| compound | space group | theory | result |
|---|---|---|---|
| NaLi₃Be₂F₈ | Pmma, No. 51 | r2SCAN | D_calc 2.56 g/cc; energy of cohesion 4.74 eV/atom |
| AlSnF₅ | P2₁2₁2₁, No. 19 | r2SCAN | D_calc 4.24 g/cc; signed distance to the hull of all other phases (positive above) 18 meV per atom; energy of cohesion 4.83 eV/atom |